Simulation summary

Task: estimate the transition-state theory on r2SCAN+rVV10 result for the reaction Hf(NEtMe)4 → Hf(NEtMe)3* + NEtMe* (Hf(NEtMe)4 = tetrakis(ethylmethylamido)hafnium) at a full inhibitor layer of 3-hexyne (bound by hexyne → C6H9* + ½ H2; 3.4 per nm²) on bare W(110) (1.48 nm² cell, gas at 10 Pa) (remark: not checked against measurements; from a constrained structure, not a true saddle; with estimated vibrations).
Answer: log10 of the pre-exponential factor for the reaction from the adsorbed state in s⁻¹ at 250 °C 9.6 and log10 k_fwd (k_fwd in s⁻¹, adsorbed reactant) at 250 °C -44.8

Task: estimate the r²SCAN result for a Zn atom (neighbours O at 1.89, 1.96 and 2.00 Å; H at 1.71 Å; nearest metal Zn at 2.77 Å; 1.71 Å from the defect) at an O vacancy holding one H (charge +1; as H on metal; the missing O was bonded to 1 In and 3 Zn; nearest metals Zn at 1.9 Å, Zn at 2.0 Å, In at 2.4 Å, Zn at 2.8 Å and Zn at 3.1 Å) in In-Zn-O in the amorphous phase (In:Zn at. ratio 1:5) (remark: such values missed their lab check; a learned potential made the glass).
Answer: C_Q(⁶⁷Zn) -14.5 MHz and quadrupolar asymmetry 0.67

Q: What does r²SCAN give for the F_O defect in a-In-Ga-O (In/Ga = 1/5) (at an O site originally bonded to Ga at 1.89 Å, Ga at 1.93 Å, Ga at 2.06 Å, Ga at 2.28 Å) (remark: a learned potential made the glass; not checked against measurements; one site in one model; includes a lasting rearrangement of the glass; in a larger cell the conduction band may take its electrons)?
A: The (+/−) level's depth below the conduction band minimum is -0.98 eV.

Task: estimate the HSE result for titanium replacing silicon next to a nitrogen-site vacancy in beta-silicon nitride (charge -2, spin 1/2, on the N site with 3 Si at a mean 1.74 Å, about Cs symmetry, nucleus: N with 2 Si at 1.67 Å and 1 Ti at 2.01 Å, 2.01 Å from the atom with the most spin, mean of 2 alike).
Answer: ¹⁴N HFC principal value Aii (lowest in magnitude) -2.39 MHz, ¹⁴N principal hyperfine coupling constant (middle by magnitude) -2.80 MHz, ¹⁴N HFC tensor principal value of greatest magnitude -3.67 MHz and part of the ¹⁴N hyperfine constant a_iso due to core-electron spin polarization 0.32 MHz

Task: estimate the r²SCAN result for an O atom (bonded to 2 In and 1 Zn; 3.10 Å from the defect) at interstitial H (charge -1; as H on metal; nearest metals In at 1.9 Å, In at 2.1 Å, Ga at 2.2 Å, Zn at 3.0 Å and Zn at 3.1 Å) in amorphous InGaZnO_x (In/Ga/Zn molar ratio 5/1/3) (remark: such values missed their lab check; a learned potential made the glass; usually not the lowest form at this charge).
Answer: NQCC C_Q for ¹⁷O 4.51 MHz and quadrupolar asymmetry 0.69

Task: estimate the BEEF-vdW on rev-vdW-DF2 geometries result for an ordered monolayer of the thiol C7H8S (R-SH → RS* + ½ H2, R = benzyl) on pristine Au(111) (3.92 molecules per nm², 2 per cell) (remark: this kind of calculation missed its lab check; without the metal adatoms that real thiolates bind; such changes were mostly too negative; without the herringbone reconstruction).
Answer: work function change upon coating -1.06 eV

Q: What does r²SCAN give for a Zn atom (bonded to 4 O; 2.88 Å from the defect) at interstitial H (charge -1; as a hydroxyl; nearest metals Zn at 2.5 Å, In at 2.6 Å, Zn at 2.6 Å, Zn at 2.9 Å and Zn at 3.0 Å) in amorphous InGaZnO_x (In/Ga/Zn molar ratio 1/1/2) (remark: not checked against measurements; a learned potential made the glass; it may ionize in a larger cell; metals trap two of the electrons, and in HSE06 such forms are almost never as stable as charge +1; includes a lasting rearrangement of the glass; without the cell's charged background, about 0.2 eV higher per unit of positive charge; with the core hole its sign may differ)?
A: The initial-state Zn 1s core-level binding energy shift relative to the Zn average in the defect-free film is 0.54 eV and the initial-state Zn 1s core-level binding energy shift relative to the same atom in the defect-free structure is 0.33 eV.

Q: What does r²SCAN give for an O atom (bonded to 2 Ga and 2 Zn; 2.64 Å from the defect) at interstitial H (charge -1; as H on metal; nearest metals Zn at 1.6 Å, Ga at 1.9 Å, Zn at 2.3 Å, Ga at 2.8 Å and Ga at 3.0 Å) in amorphous InGaZnO_x (In/Ga/Zn molar ratio 2/3/1) (remark: such values missed their lab check; a learned potential made the glass; usually not the lowest form at this charge; the sign means little, as η is near 1)?
A: The NQCC C_Q for ¹⁷O is -1.49 MHz and the quadrupolar asymmetry is 0.96.

Task: estimate the harmonic transition-state theory on optB88-vdW//rev-vdW-DF2 result for splitting of chemisorbed SiH3OCH3 into adsorbed SiH2OCH3 and a hydrogen adatom on Si-terminated TaSi2(10-12) (remark: the same calculation in rev-vdW-DF2 missed its lab check on barriers; the surface itself rearranges).
Answer: common logarithm of the rate constant of the back reaction in s⁻¹ per site, at 300 °C and unit coverages 7.2

Task: estimate the optB88-vdW//rev-vdW-DF2 result for the H2O2 adsorbate on Ni(111) (remark: the same calculation in rev-vdW-DF2 missed its lab check).
Answer: adsorption energy ΔE_ads (exothermic negative) -0.60 eV and energy of formation from H2O(g) and H2(g) 2.80 eV

Q: What does r2SCAN-D4//ωB97X-D3(BJ) give for gaseous PtO3 (name: platinum trioxide) (remark: not checked against measurements; the double hybrid and the other functionals disagree)?
A: The VIE is 10.98 eV.

Q: What does ωB97M-V/SMD//B3LYP-D4 give for aqueous-phase scission of the germanium–silicon bond in Ge(SiH3)(OH)2-SiH3 (a molecular model for SiGe) by the NH2O⁻ ion (3 further explicit waters, etchant at 1 mol/L, associative path) (remark: this method missed its lab check; ωB97M-V's barriers for Ge and SiGe are far above those from measured etch rates)?
A: The gas-phase electronic energy term in the Gibbs free energy barrier ΔG‡ at 25 °C is 79.0 kJ/mol, the ΔΔG‡_solv (continuum model, 25 °C) is -6.5 kJ/mol, the ΔZPE‡ at 25 °C is -1.5 kJ/mol, the thermal enthalpy part of the Gibbs energy barrier at 25 °C is -2.2 kJ/mol and the ΔG‡ − ΔH‡ at 25 °C (entropic term, −TΔS‡) is 6.7 kJ/mol.

Task: estimate the r2SCAN-D4//ωB97X-D3(BJ) result for the gas-phase dissociation GeHMeCl2 → GeMeCl2 + H (remark: not checked against measurements).
Answer: bond cleavage energy at 0 K 3.26 eV

Q: What does a mean-field microkinetic model on optB88-vdW//rev-vdW-DF2 (worse than guessing on published processes) give for the thermal Ir ALD process (precursor: (1,5-cyclooctadiene)(ethylcyclopentadienyl)iridium(I), reactants: O3 then H2, substrate: Ir(111)) (doses: 10 Pa for 2 s then 100 Pa for 10 s then 100 Pa for 10 s, with 5 s purges, cod: 1,5-cyclooctadiene) (remark: this model missed its lab check; the model has no sink for the precursor's carbon, so any that stays limits growth; self-limited growth)?
A: The net GPC (Ir, 300 °C) is 0.92 atoms/nm².

Task: estimate the transition-state theory on rev-vdW-DF2//r2SCAN+rVV10 result for the ligand transfer F* + CCl4 → Cl* + CFCl3, which hands Cl to a top Zr atom (originally bonded to 6 F) on beta-ZrF4 (100) (1.54 nm² cell) (remark: r2SCAN+rVV10 missed its lab check on barriers).
Answer: log10 of the rate per empty site in s⁻¹ for gas-phase reactant at 1 Torr crossing the barrier at 150 °C -2.0, log10 of the rate per empty site in s⁻¹ for gas-phase reactant at 1 Torr crossing the barrier at 250 °C -1.3, log10 of the rate per empty site in s⁻¹ for gas-phase reactant at 1 Torr crossing the barrier at 350 °C -0.9, log10 of the rate constant (s⁻¹) from the adsorbed state at 150 °C 5.8, log10 of the rate constant (s⁻¹) from the adsorbed state at 250 °C 7.1 and log10 of the rate constant (s⁻¹) from the adsorbed state at 350 °C 8.0

Q: What does r²SCAN give for V_In with added H near the a-HfO2/a-In3GaZn2O8 interface (3.2 Å into the amorphous In3GaZn2O8 from interface 1) (remark: one site in one model; not checked against measurements)?
A: The Eb(H) referenced to H interstitial 6.3 Å inside a-In3GaZn2O8, bound > 0, EF = midgap of a-In3GaZn2O8 is 1.05 eV and the binding energy of H relative to interstitial H at 6.3 Å into the amorphous In3GaZn2O8, positive for bound, EF at the a-In3GaZn2O8 CBM is 1.42 eV.

Task: estimate the LAK on r2SCAN geometries result for an O atom (bonded to 1 In and 3 Zn at 1.96 to 2.23 Å) in amorphous InGaZnO_x (In/Ga/Zn molar ratio 1/3/6) (defect-free, quenched sample 2) (remark: such values missed their lab check; a learned potential made the glass).
Answer: NQCC C_Q for ¹⁷O -2.68 MHz

Task: estimate the r2SCAN-D4//ωB97X-D3(BJ) result for the gas-phase dissociative ionization e⁻ + LaCl3(NHMe2) → LaCl3 + HNMe2⁺ + 2 e⁻ (remark: not checked against measurements).
Answer: 0 K thermochemical threshold energy 9.33 eV

Task: estimate the r²SCAN result for an In atom (bonded to 5 O; 3.67 Å from the defect) at an O vacancy (charge 0; the missing O was bonded to 2 In and 2 Ga; nearest metals Ga at 1.8 Å, In at 1.8 Å, Ga at 2.2 Å, In at 2.8 Å and Ga at 3.5 Å) in amorphous In-Ga oxide (In:Ga = 1:2) (remark: such values missed their lab check, which had only other elements; a learned potential made the glass; includes a lasting rearrangement of the glass).
Answer: C_Q (e²qQ/h) of ¹¹⁵In 352 MHz and quadrupolar asymmetry 0.45

Q: What does LAK + Landauer transport give for the symmetric tilt grain boundary (103)[010] of C11b-type MoSi2 (remark: the same calculation in r2SCAN missed its lab check on pure metals' clean boundaries; sensitive to the cell, as the crystal has few channels)?
A: The ASR (area-specific resistance) is 9.60 fΩ m², the mean electron reflectance is 53.8 % and the Landauer conductance divided by cross-sectional area is 0.05602 ×10¹⁵ S/m².

Task: estimate the r²SCAN result for V on Ru's site in Ru in P63/mmc.
Answer: relaxation volume V_rel calculated with a supercell of 216 lattice sites -0.4 Å^3, shortest defect–Ru distance 2.63 angstrom and Bader charge of the V defect atom 1.17 e

Q: What does r2SCAN+rVV10 give for a surface Ti atom (bonded to 8 Si, and to Cl of the adsorbate; level with the adsorbate-free surface's top heavy atom; one of 3 alike) beside reacted SiCl4 (split into Cl3Si (on Si and Ti) and Cl (on Ti)) on clean (001)-oriented C54 TiSi2 surface (coverage 0.64 per nm²) (remark: the thin slab distorts; the surface is metastable, as it has a lower form; other products may be lower)?
A: The d_min(Ti–Si) is 2.57 angstrom, the largest bonded Ti–Si distance is 2.92 angstrom and the substrate–adsorbate bond distance d(Ti–Cl) is 2.71 angstrom.

Task: estimate the PBE0-D3(BJ)//ωB97X-D3(BJ) result for gaseous MoFCl4 (name: tetrachlorofluoromolybdenum) (remark: not checked against measurements).
Answer: VIE 9.51 eV, first adiabatic ionization energy 9.30 eV, VEA 3.61 eV, adiabatic EA 3.95 eV and vertical electron detachment energy of the anion 4.19 eV

Q: What does r²SCAN give for an O atom (bonded to 2 In, 1 Ga and 1 Zn; 3.67 Å from the defect) at interstitial H (charge -1; as a hydroxyl; nearest metals Ga at 2.6 Å, Zn at 2.6 Å, Zn at 2.8 Å, In at 2.9 Å and In at 3.1 Å) in amorphous form of InGaZnO4 (remark: not checked against measurements; a learned potential made the glass; metals trap two of the electrons, and in HSE06 such forms are almost never as stable as charge +1; without the cell's charged background, about 0.2 eV higher per unit of positive charge; with the core hole its sign may differ)?
A: The initial-state O 1s core-level binding energy shift relative to the O average in the defect-free film is -0.06 eV and the initial-state O 1s core-level binding energy shift relative to the same atom in the defect-free structure is -0.01 eV.